Within DD-PBE0 on HSE06 geometries, interstitial Pt in diamond cubic Si (Fd-3m) (charge +1, spin 1/2, about C2h symmetry, nucleus: Si with 4 Si at 2.32 to 2.37 Å, 3.91 Å from the atom with the most spin, mean of 4 alike) (remark: probably depends on the cell's size; the isotropic part lacks core polarization) is found to have a ²⁹Si isotropic hyperfine coupling constant of -0.74 MHz and a silicon-29 dipolar hyperfine coupling constant (A∥ − A_iso)/2 of -2.32 MHz.
Within DD-PBE0 on HSE06 geometries, the Al_Ti defect in rutile titania (No. 136) (+1 charge state, spin-1, near-Cs symmetry) is found to have a total spin population on the Al atoms of -0.01 electrons, a total spin population on the O atoms of 2.12 electrons and a total spin population on the Ti atoms of -0.11 electrons.
Within r2SCAN+rVV10//rev-vdW-DF2, CHCHCHC adsorbed on the Pt (111) facet (remark: the same calculation in rev-vdW-DF2 missed its lab check) is found to have an energy of formation from CH4(g) and H2(g) of 4.37 eV.
Within CCSD(T)//ωB97X-D3(BJ), the gas-phase ion-pair formation e⁻ + HfCpCl → HfCl⁺ + Cp⁻ + e⁻ (remark: not checked against measurements; a ground state's spin is unsure) is found to have a minimum energy thermochemically required for the reaction at 0 K of 9.84 eV.
Within ωB97M-V/SMD//B3LYP-D4, the aqueous cleavage of the Si-H bond of Si(AsH2)(SiH3)(OH)-H (a cluster model of silicon with arsenic) by OH⁻ (associative pathway, 3 additional explicit waters, etchant concentration 1 mol/L) (remark: this method missed its lab check) is found to have a ΔE‡_elec(gas) contribution to ΔG‡ (25 °C) of 69.5 kJ mol⁻¹, an implicit solvation contribution to the free energy barrier at 25 °C of -11.2 kJ mol⁻¹, a ZPE correction to the activation free energy at 25 °C of -10.2 kJ mol⁻¹, a finite-temperature enthalpy correction to the Gibbs free energy barrier (without ZPVE) at 25 °C of -5.0 kJ mol⁻¹ and an entropy term (-TΔS) of the free energy barrier at 25 °C of 14.0 kJ mol⁻¹.
Within PBE0-D3(BJ), the gas-phase reaction SiMe3(NEt2) → SiMe3 + NEt2 is found to have a R(Si-N_LG) in the reactant, LG = leaving group of 1.729 Å, a total Mayer-Wiberg bond order to the leaving ligand of 0.85, a relaxed force constant of the breaking bond of 401 N/m, a net Bader charge on the leaving group in the reactant of -0.79 e and an electronic dissociation energy to frozen fragments of 400 kJ mol⁻¹.
Within a mean-field microkinetic model on optB88-vdW//rev-vdW-DF2 (worse than guessing on published processes), thermal ALD of Mo3Si on Si-terminated Mo3Si(110) from MoH2Cp2, then SiH4, then H2 (doses: 10 Pa for 2 s then 100 Pa for 10 s then 100 Pa for 10 s, with 5 s purges) (remark: this model missed its lab check; growth from the precursor alone may be false; the model has no sink for the precursor's carbon, so any that stays limits growth; no growth of Mo3Si, with solid SiC favoured; that may be false, as this functional puts deposition too far uphill) is found to have a net GPC (Mo, 100 °C) of 0.00 atoms/nm², a net GPC (Si, 100 °C) of 0.00 atoms/nm², a net GPC (Mo, 200 °C) of 0.00 atoms/nm², a net GPC (Si, 200 °C) of 0.00 atoms/nm², a net GPC (Mo, 300 °C) of 0.00 atoms/nm² and a net GPC (Si, 300 °C) of 0.00 atoms/nm².
BaZrO3 with the perovskite structure (-2% biaxially strained (110) film, Imma structure) was studied in LDA (remark: not checked against measurements), where its strain energy E_strain relative to the zero-stress cell equals 49.9 meV per formula unit and its mean in-plane stress (positive for tension) equals -6.0 GPa.
The reaction N-H* + ZrCl4 → N-ZrCl3* + HCl on amorphous Si3N4 with 4.3 NH2 and 4.3 NH per nm² (1.16 nm² cell, gas at 10 Pa) was studied in transition-state theory on ωB97M-V//r2SCAN+rVV10 (remark: not checked against measurements; its edge-sharing tetrahedra may be unusually reactive; one patch of a glass that a learned potential made; the slab has a lower form; with estimated vibrations), where its E_A (Arrhenius) for volatile product desorption at 250 °C equals 0.30 eV and its 250 °C desorption rate constant of the gaseous product, as log10(k/s⁻¹) equals 12.4.
Within rev-vdW-DF2, CN* on tetragonal MoSi2(110) (Mo/Si termination) is found to have a total net Bader charge summed over the adsorbate atoms of -1.49 e, a ΔΦ (after minus before adsorption) at one adsorbate per 1.25 nm² of 0.19 eV and a highest harmonic wavenumber of the adsorbate of 1375 cm-1.
Rhodium on the niobium sublattice at the γ_us configuration for (110) slip by 1/2[1-11] in cubic Nb (niobium metal) (No. 229) was studied in r²SCAN (remark: not checked against measurements), where its segregation energy at the site closest to the fault plane (negative = bound) equals 0.239 eV, its minimum segregation energy among sites near the fault, negative if attractive equals 0.036 eV and its change in fault energy per 1% of sites, estimated for a dilute random solid solution equals 17.9 mJ/m².
Within r2SCAN-D4//ωB97X-D3(BJ), Ir(CO)⁺ formation from gas-phase IrH(CO) (e⁻ + IrH(CO) → Ir(CO)⁺ + H + 2e⁻) (remark: not checked against measurements; includes a large, rough spin-orbit shift) is found to have a minimum energy thermochemically required for the reaction at 0 K of 11.53 eV.
One CO2 molecule in hydrogenated amorphous carbon (a-C:H) with 36% H (modelled as C96H54) (at one cell's lowest site, centred 2.05 Å from the nearest atom of the undisturbed glass, closest contact O to H 2.27 Å, at rest) was studied in r2SCAN+rVV10 (remark: the glass is a bond-switching model; for the intact gas, which may also react with the glass), where its overall charge on the molecule by Bader partitioning equals -0.07 e, its longest intramolecular bond length equals 1.171 Å, its greatest distance moved by any atom of the glass equals 0.24 Å and its distortion energy of the glass matrix equals 0.11 eV.
Within r2SCAN+rVV10, RuO4 adsorbed on amorphous SiO2 dried to 1.4 free OH per nm², with strained Si atoms exposed (in-plane cell area 1.45 nm²) (remark: not checked against measurements; one patch of a glass that a learned potential made; the slab has a lower form) is found to have a molecular adsorption energy (negative if bound) of -0.88 eV.
Within HSE06 ΔSCF on r2SCAN geometries, an O atom (of a hydroxyl; neighbours Ga at 2.03 Å (which has 5 O), In at 2.30 Å (4 O); H at 0.980 Å; 0.98 Å from the defect) at interstitial H (charge -1; as a hydroxyl; nearest metals Ga at 2.4 Å, Ga at 2.7 Å, In at 2.7 Å, Ga at 2.8 Å and Ga at 3.1 Å) in a-In–Ga–Zn–O with cation ratio In:Ga:Zn = 2:1:1 (remark: a learned potential made the glass; the structure isn't a minimum in HSE06; it may ionize in a larger cell; metals trap two of the electrons, and in HSE06 such forms are almost never as stable as charge +1; without the cell's charged background, about 0.2 eV higher per unit of positive charge) is found to have an O 1s XPS binding energy shift vs. the mean over O atoms in the defect-free film of 1.11 eV.
Within r2SCAN+rVV10//rev-vdW-DF2, surface decomposition of SiBr3Cl* to SiBr3* + Cl* on the Si termination of tetragonal-phase WSi2(112) (remark: the same calculation in rev-vdW-DF2 missed its lab check) is found to have an activation energy from the adsorbed reactant of 0.83 eV and a TS energy vs. gas-phase reactant of 0.29 eV.